Relaxed structures from a DFT study of interstitial Li at the As core of the perfect 60° dislocation in GaAs (F-43m)

They can include metastable forms and reference structures, such as a clean host or a free molecule. Learned potentials proposed many of the starting structures, and made any amorphous part.

The defect in the dipole's cell (As288Ga288Li, charge +3), relaxed in r2SCAN:
577
Lattice="18.9511 -19.7375 -0.8986 22.6495 19.7375 0.508 0 0 16.0337" pbc="T T T"
As 24.821 -0.428 -0.212
As 23.015 -3.7 0.021
Ga 18.364 -2.874 -0.003
Ga 25.324 -2.863 0.024
Ga 23.181 -6.163 0.145
As 16.124 -3.748 0.079
Ga 11.628 -3.156 0.145
As 20.639 -16.851 0.201
Ga 23.006 -16.004 0.203
As 23.18 -13.542 0.235
As 25.601 -10.258 0.238
Ga 20.925 -9.445 0.218
As 20.873 -6.984 0.158
As 27.956 -6.908 0.216
Ga 16.284 -6.206 0.204
As 30.338 -3.428 0.194
Ga 16.125 -16.047 0.255
As 16.28 -13.595 0.309
Ga 18.576 -12.74 0.255
Ga 25.537 -12.742 0.263
As 18.623 -10.281 0.254
Ga 14.096 -9.578 0.343
Ga 27.946 -9.422 0.287
As 14.068 -7.17 0.314
Ga 30.3 -5.981 0.28
As 11.79 -10.312 0.488
Ga 32.882 -2.736 0.492
Ga 9.483 -6.358 0.588
As 7.17 -7.043 0.694
As 9.438 -3.941 0.704
As 40.433 -0.436 0.654
As 33.509 -0.317 0.73
Ga 35.92 0.442 0.684
Ga 5.138 -2.851 0.84
As 36.463 2.864 0.825
Ga 34.443 7.019 0.943
As 5.693 -0.422 1.024
Ga 1.196 0.451 1.04
Ga 32.139 3.958 0.997
As 32.13 6.346 1.046
Ga 8.084 0.403 1.129
As 29.903 3.102 1.136
Ga 29.818 10.276 1.142
As 8.805 2.783 1.154
Ga 27.567 7.074 1.231
As 27.526 9.497 1.242
As 11.308 6.043 1.295
As 13.658 9.462 1.292
Ga 22.976 10.282 1.345
Ga 25.323 13.587 1.321
Ga 11.328 3.519 1.354
Ga 25.452 3.747 1.416
As 18.412 6.166 1.425
As 25.318 6.191 1.351
Ga 13.659 6.95 1.356
Ga 20.722 6.992 1.411
As 20.671 9.45 1.377
Ga 16.008 10.284 1.359
As 23.023 12.739 1.368
As 16.066 12.768 1.357
Ga 18.428 13.562 1.394
As 25.483 16.045 1.395
As 16.265 2.857 1.508
As 23.215 2.867 1.517
Ga 18.576 3.707 1.519
As 18.624 16.024 1.451
Ga 20.996 16.865 1.455
As 14.419 -0.491 1.689
Ga 16.685 0.411 1.685
As 21.366 -0.43 1.779
As 28.269 -0.356 1.785
Ga 23.627 0.43 1.752
As 19.522 -3.707 2.028
Ga 14.941 -2.929 2.046
Ga 21.802 -2.871 1.996
As 12.806 -3.998 2.137
As 26.603 -3.649 2.073
Ga 28.951 -2.766 2.128
Ga 30.27 0.899 2.067
As 17.204 -16.889 2.247
Ga 19.531 -16.016 2.214
Ga 22.031 -12.721 2.239
As 22.09 -10.258 2.226
Ga 24.418 -9.44 2.232
As 17.424 -7.007 2.216
As 24.387 -6.966 2.167
Ga 19.703 -6.165 2.155
Ga 26.714 -6.127 2.196
As 19.707 -13.558 2.253
Ga 15.187 -12.757 2.331
As 29.115 -10.295 2.315
Ga 17.485 -9.461 2.262
As 31.477 -6.876 2.316
Ga 12.908 -6.399 2.298
As 15.212 -10.325 2.355
Ga 10.631 -9.541 2.506
Ga 33.857 -6.115 2.457
As 34.019 -3.633 2.503
As 10.617 -7.134 2.556
Ga 36.456 -2.86 2.563
Ga 6.058 -6.229 2.72
As 36.978 -0.432 2.678
Ga 39.359 0.417 2.668
As 6.106 -3.791 2.817
Ga 8.377 -3.088 2.758
Ga 32.575 0.726 2.777
Ga 35.464 3.78 2.85
As 11.292 -1.046 2.941
As 35.541 6.203 2.928
As 2.291 -0.409 3.032
As 33.173 3.081 2.971
As 8.92 -0.708 3.117
Ga 4.663 0.458 3.057
As 5.197 2.884 3.103
Ga 30.995 7.102 3.072
As 30.96 9.506 3.123
Ga 7.626 3.658 3.151
Ga 28.763 3.899 3.158
As 7.751 6.138 3.178
As 28.717 6.306 3.217
Ga 10.124 6.926 3.271
As 24.112 9.456 3.34
Ga 12.488 10.337 3.275
Ga 26.391 10.298 3.263
As 26.415 12.735 3.306
As 12.661 2.796 3.413
As 26.598 2.915 3.426
As 14.886 6.151 3.383
As 21.886 6.166 3.419
Ga 17.222 6.988 3.416
Ga 24.166 7.008 3.359
As 17.185 9.458 3.372
Ga 19.517 10.273 3.383
As 19.575 12.736 3.395
Ga 21.904 13.567 3.385
As 22.101 16.026 3.448
Ga 24.43 16.895 3.424
As 19.772 2.871 3.546
Ga 15.022 3.68 3.475
Ga 22.051 3.713 3.506
Ga 13.16 0.391 3.61
As 17.882 -0.43 3.742
Ga 20.157 0.427 3.738
Ga 27.044 0.501 3.737
As 24.82 -0.427 3.798
As 23.014 -3.699 4.029
Ga 18.335 -2.867 4.004
Ga 25.323 -2.862 4.033
As 16.087 -3.731 4.078
Ga 11.625 -3.222 4.096
As 20.645 -16.852 4.209
Ga 23.013 -16.009 4.213
As 23.184 -13.546 4.244
As 25.604 -10.261 4.249
Ga 20.926 -9.443 4.226
As 20.874 -6.982 4.167
As 27.957 -6.908 4.226
Ga 16.265 -6.187 4.212
Ga 23.181 -6.161 4.154
As 30.338 -3.429 4.203
Ga 16.125 -16.048 4.263
As 16.282 -13.598 4.318
Ga 18.576 -12.737 4.262
Ga 25.541 -12.747 4.276
As 18.625 -10.279 4.262
Ga 27.948 -9.422 4.299
As 14.018 -7.075 4.34
Ga 30.301 -5.982 4.29
Ga 14.071 -9.505 4.362
As 11.783 -10.29 4.491
Ga 32.88 -2.736 4.5
Ga 9.461 -6.393 4.587
As 7.152 -7.058 4.7
As 9.44 -3.993 4.69
As 40.444 -0.437 4.66
As 33.506 -0.318 4.738
Ga 35.916 0.442 4.691
As 36.463 2.864 4.834
Ga 5.169 -2.85 4.864
Ga 34.443 7.036 4.949
Ga 1.214 0.449 5.044
Ga 32.14 3.965 5.005
As 5.75 -0.424 5.064
Ga 8.152 0.424 5.134
As 29.904 3.108 5.145
As 32.131 6.355 5.054
As 8.825 2.806 5.175
Ga 27.564 7.07 5.239
Ga 29.811 10.266 5.15
As 11.314 6.052 5.307
As 13.66 9.465 5.301
As 27.52 9.491 5.251
Ga 25.334 13.591 5.332
Ga 11.351 3.534 5.367
Ga 25.45 3.745 5.424
As 18.414 6.17 5.434
As 25.315 6.189 5.36
Ga 13.664 6.955 5.365
Ga 20.724 6.995 5.419
As 20.675 9.453 5.386
Ga 16.01 10.286 5.367
Ga 22.98 10.285 5.353
As 23.032 12.743 5.378
As 16.068 12.77 5.366
Ga 18.43 13.563 5.402
As 25.506 16.049 5.412
As 16.265 2.87 5.517
As 23.212 2.866 5.525
Ga 18.579 3.712 5.527
As 18.628 16.025 5.46
Ga 21.002 16.866 5.463
As 14.416 -0.477 5.681
Ga 16.692 0.435 5.703
Li 11.612 -1.047 5.771
As 21.351 -0.43 5.781
As 28.272 -0.354 5.792
Ga 23.616 0.429 5.757
As 19.512 -3.706 6.027
Ga 21.793 -2.87 6
As 26.604 -3.648 6.081
Ga 14.924 -2.914 6.061
Ga 28.951 -2.764 6.136
Ga 30.271 0.904 6.075
Ga 19.531 -16.014 6.218
Ga 22.031 -12.719 6.245
As 22.091 -10.256 6.232
Ga 24.418 -9.439 6.239
As 17.418 -7.002 6.215
As 24.388 -6.965 6.174
Ga 19.699 -6.164 6.159
Ga 26.715 -6.126 6.205
As 12.715 -3.824 6.232
As 17.205 -16.89 6.252
As 19.708 -13.557 6.258
Ga 15.184 -12.749 6.329
As 15.208 -10.314 6.344
As 29.116 -10.299 6.326
Ga 17.482 -9.456 6.266
As 31.477 -6.877 6.325
Ga 12.847 -6.274 6.334
Ga 10.636 -9.531 6.518
Ga 33.857 -6.116 6.465
As 34.017 -3.634 6.511
As 10.6 -7.122 6.57
Ga 36.453 -2.861 6.568
Ga 6.075 -6.216 6.736
As 36.975 -0.432 6.682
Ga 39.355 0.417 6.667
As 6.168 -3.774 6.834
Ga 8.468 -3.102 6.775
Ga 32.576 0.728 6.784
Ga 35.464 3.784 6.855
As 35.54 6.208 6.931
As 2.297 -0.408 7.042
As 33.174 3.084 6.977
As 9.082 -0.727 7.128
Ga 4.675 0.453 7.071
As 5.2 2.881 7.116
Ga 30.997 7.109 7.081
As 30.963 9.514 7.133
Ga 7.63 3.652 7.174
Ga 28.764 3.902 7.167
As 7.754 6.134 7.192
As 28.719 6.31 7.226
Ga 10.128 6.921 7.287
As 24.116 9.459 7.349
Ga 12.488 10.335 7.285
Ga 26.396 10.303 7.273
As 26.428 12.743 7.318
As 12.685 2.769 7.411
As 26.599 2.916 7.434
As 14.889 6.155 7.394
As 21.886 6.166 7.428
Ga 17.224 6.99 7.426
Ga 24.167 7.01 7.369
As 17.186 9.46 7.38
Ga 19.518 10.274 7.391
As 19.577 12.737 7.403
Ga 21.906 13.568 7.393
Ga 24.436 16.896 7.434
Ga 15.021 3.686 7.486
Ga 22.049 3.713 7.515
As 22.105 16.026 7.456
As 19.77 2.87 7.555
Ga 13.252 0.359 7.663
Ga 20.152 0.426 7.746
Ga 27.043 0.502 7.742
As 17.875 -0.431 7.757
As 24.819 -0.426 7.8
As 23.012 -3.698 8.032
Ga 18.333 -2.87 8.006
Ga 25.321 -2.861 8.039
As 16.085 -3.736 8.082
As 20.64 -16.85 8.213
Ga 23.007 -16.002 8.216
As 23.182 -13.541 8.249
Ga 20.925 -9.443 8.231
As 20.873 -6.982 8.17
As 27.957 -6.908 8.234
Ga 16.264 -6.191 8.215
Ga 23.18 -6.161 8.159
As 30.338 -3.428 8.211
Ga 16.124 -16.047 8.266
As 16.281 -13.595 8.316
Ga 18.576 -12.737 8.267
Ga 25.539 -12.742 8.283
As 18.623 -10.279 8.264
As 25.603 -10.257 8.256
Ga 14.07 -9.507 8.347
Ga 27.948 -9.421 8.307
As 14.013 -7.076 8.313
Ga 30.301 -5.982 8.298
Ga 11.65 -3.088 8.335
As 11.205 -0.692 8.438
As 11.783 -10.295 8.498
Ga 32.88 -2.735 8.508
Ga 9.466 -6.388 8.613
As 7.157 -7.056 8.718
As 9.47 -3.994 8.739
As 40.429 -0.438 8.66
As 33.508 -0.317 8.745
Ga 35.917 0.444 8.697
As 36.463 2.866 8.839
Ga 5.178 -2.856 8.87
Ga 1.189 0.453 9.037
Ga 32.14 3.963 9.013
Ga 34.444 7.032 8.956
As 5.743 -0.437 9.085
Ga 8.164 0.37 9.138
As 32.131 6.353 9.061
As 8.826 2.77 9.186
As 29.905 3.105 9.152
Ga 27.565 7.071 9.248
Ga 29.813 10.268 9.161
As 11.316 6.026 9.315
As 13.658 9.459 9.311
As 27.522 9.493 9.26
Ga 25.333 13.588 9.34
Ga 11.346 3.49 9.357
Ga 25.45 3.745 9.432
As 18.411 6.165 9.443
As 25.316 6.189 9.368
Ga 13.657 6.947 9.374
Ga 20.721 6.992 9.428
As 20.673 9.45 9.394
Ga 16.007 10.283 9.376
Ga 22.979 10.283 9.362
As 23.031 12.74 9.386
As 16.065 12.767 9.374
Ga 18.427 13.561 9.409
As 25.513 16.043 9.418
As 16.261 2.855 9.527
As 23.213 2.866 9.533
Ga 18.573 3.705 9.538
As 18.622 16.023 9.465
Ga 20.993 16.864 9.465
As 14.431 -0.515 9.744
Ga 16.692 0.415 9.736
As 21.359 -0.431 9.783
As 28.271 -0.355 9.798
Ga 23.622 0.429 9.761
As 19.516 -3.708 10.029
Ga 21.797 -2.872 10.005
As 26.603 -3.648 10.087
Ga 14.958 -2.939 10.094
Ga 28.95 -2.765 10.143
Ga 30.271 0.901 10.081
Ga 19.529 -16.014 10.224
As 22.089 -10.256 10.239
Ga 24.417 -9.438 10.246
As 17.42 -7.008 10.217
As 24.386 -6.964 10.18
Ga 19.7 -6.165 10.163
Ga 26.714 -6.126 10.212
As 17.203 -16.89 10.256
As 19.706 -13.557 10.265
Ga 15.185 -12.753 10.329
Ga 22.029 -12.719 10.252
As 15.208 -10.32 10.335
As 29.115 -10.303 10.332
Ga 17.483 -9.461 10.271
As 31.476 -6.878 10.333
Ga 12.884 -6.364 10.35
As 12.799 -3.949 10.271
Ga 10.635 -9.549 10.53
Ga 33.856 -6.116 10.473
As 34.016 -3.634 10.519
As 10.609 -7.146 10.584
Ga 36.452 -2.861 10.576
Ga 6.069 -6.222 10.748
As 36.974 -0.432 10.69
Ga 39.354 0.417 10.675
Ga 8.459 -3.115 10.801
Ga 32.576 0.727 10.792
As 6.158 -3.782 10.852
Ga 35.464 3.783 10.863
As 35.54 6.206 10.939
As 2.252 -0.407 11.034
Ga 4.605 0.465 11.041
As 33.174 3.083 10.986
As 5.187 2.883 11.115
Ga 30.995 7.1 11.089
As 30.961 9.503 11.141
As 9.038 -0.747 11.235
Ga 7.622 3.65 11.171
Ga 28.763 3.897 11.175
As 7.749 6.132 11.192
As 28.717 6.304 11.234
Ga 10.125 6.914 11.285
Ga 12.486 10.334 11.292
Ga 26.394 10.3 11.282
As 26.423 12.739 11.328
As 12.663 2.744 11.431
As 26.598 2.913 11.442
As 14.881 6.139 11.402
As 21.887 6.166 11.436
Ga 17.218 6.98 11.434
Ga 24.167 7.009 11.377
As 17.181 9.452 11.389
As 24.114 9.457 11.358
Ga 19.514 10.269 11.399
As 19.572 12.733 11.41
Ga 21.9 13.565 11.398
Ga 24.42 16.892 11.427
Ga 15.014 3.666 11.496
Ga 22.051 3.713 11.523
As 22.092 16.023 11.458
As 19.774 2.869 11.563
Ga 13.292 0.363 11.714
As 17.912 -0.435 11.767
As 24.82 -0.427 11.808
Ga 20.178 0.427 11.755
Ga 27.043 0.5 11.75
As 23.013 -3.699 12.039
Ga 18.361 -2.873 12.02
Ga 25.322 -2.862 12.046
As 16.123 -3.752 12.101
As 20.637 -16.85 12.222
Ga 23.004 -16.004 12.222
Ga 20.924 -9.445 12.239
As 20.873 -6.983 12.177
As 27.956 -6.909 12.242
Ga 16.279 -6.208 12.228
Ga 23.18 -6.162 12.167
As 30.337 -3.429 12.219
Ga 16.125 -16.05 12.273
As 16.281 -13.598 12.32
As 23.179 -13.542 12.257
Ga 18.576 -12.74 12.275
Ga 25.537 -12.744 12.287
As 18.623 -10.281 12.272
As 25.601 -10.259 12.263
Ga 27.946 -9.423 12.312
As 14.046 -7.134 12.328
Ga 30.3 -5.982 12.306
Ga 11.699 -3.324 12.327
Ga 14.086 -9.551 12.359
As 11.288 -0.922 12.379
As 11.786 -10.303 12.512
Ga 32.88 -2.735 12.517
Ga 9.46 -6.433 12.626
As 7.148 -7.078 12.726
As 40.427 -0.436 12.672
Ga 35.919 0.442 12.707
As 9.456 -4.043 12.751
As 33.508 -0.317 12.754
As 36.463 2.864 12.848
Ga 5.134 -2.857 12.862
Ga 32.139 3.96 13.022
Ga 34.443 7.026 12.968
As 5.622 -0.421 13.052
Ga 7.977 0.391 13.11
Ga 1.187 0.453 13.052
As 32.13 6.349 13.071
As 8.783 2.759 13.186
As 29.904 3.103 13.161
Ga 29.807 10.25 13.169
As 11.306 6.025 13.319
Ga 27.562 7.063 13.256
As 13.656 9.456 13.317
As 27.516 9.483 13.269
Ga 25.323 13.585 13.346
Ga 11.323 3.491 13.369
Ga 25.45 3.742 13.441
As 25.313 6.185 13.377
Ga 13.654 6.942 13.381
Ga 20.722 6.991 13.436
As 20.671 9.449 13.403
Ga 16.005 10.281 13.383
Ga 22.976 10.282 13.369
As 23.023 12.738 13.393
As 16.064 12.765 13.382
Ga 18.425 13.56 13.417
As 25.48 16.042 13.418
As 16.267 2.852 13.537
As 23.213 2.864 13.542
Ga 18.577 3.707 13.545
As 18.412 6.165 13.451
As 18.62 16.023 13.473
Ga 20.992 16.865 13.474
Ga 16.747 0.418 13.743
As 14.499 -0.507 13.759
As 21.368 -0.432 13.798
As 28.269 -0.356 13.808
Ga 23.627 0.428 13.773
As 19.529 -3.711 14.046
Ga 21.806 -2.873 14.018
As 26.602 -3.649 14.096
Ga 14.977 -2.947 14.091
Ga 30.271 0.899 14.091
Ga 19.529 -16.016 14.236
As 22.088 -10.257 14.249
As 17.43 -7.014 14.233
As 24.385 -6.965 14.189
Ga 19.707 -6.169 14.175
Ga 26.713 -6.127 14.22
Ga 28.95 -2.765 14.152
As 17.202 -16.886 14.269
As 19.705 -13.557 14.276
Ga 15.191 -12.771 14.342
Ga 22.028 -12.72 14.262
As 29.114 -10.301 14.339
Ga 17.488 -9.468 14.283
Ga 24.416 -9.439 14.255
As 31.476 -6.878 14.341
As 12.859 -4.043 14.29
As 15.22 -10.343 14.352
Ga 12.917 -6.442 14.363
Ga 10.635 -9.556 14.545
Ga 33.856 -6.116 14.482
As 34.018 -3.634 14.528
As 10.62 -7.152 14.599
Ga 36.455 -2.86 14.587
Ga 6.051 -6.242 14.75
As 36.977 -0.432 14.701
Ga 39.357 0.419 14.69
As 6.094 -3.805 14.84
Ga 8.374 -3.137 14.768
Ga 32.576 0.725 14.802
As 11.187 -0.899 14.947
Ga 35.464 3.778 14.873
As 35.542 6.199 14.949
As 33.174 3.08 14.995
As 8.8 -0.72 15.107
As 2.251 -0.407 15.054
Ga 4.602 0.469 15.076
As 5.182 2.886 15.127
Ga 30.994 7.097 15.099
Ga 7.614 3.655 15.174
Ga 28.763 3.896 15.184
As 7.746 6.136 15.202
As 28.716 6.303 15.243
As 30.961 9.5 15.152
Ga 10.121 6.918 15.292
Ga 12.486 10.334 15.299
Ga 26.388 10.292 15.289
As 26.408 12.728 15.334
As 12.664 2.79 15.443
As 14.885 6.149 15.408
As 21.886 6.165 15.445
Ga 17.221 6.986 15.442
Ga 24.165 7.006 15.385
As 17.183 9.456 15.397
As 24.109 9.453 15.366
Ga 19.514 10.271 15.407
As 19.571 12.734 15.419
Ga 21.898 13.565 15.408
Ga 24.413 16.894 15.441
As 26.598 2.913 15.451
Ga 15.026 3.68 15.506
Ga 22.052 3.713 15.531
As 22.088 16.024 15.469
As 19.774 2.869 15.572
Ga 13.228 0.4 15.654
As 17.923 -0.436 15.784
Ga 20.186 0.428 15.769
Ga 27.044 0.499 15.761
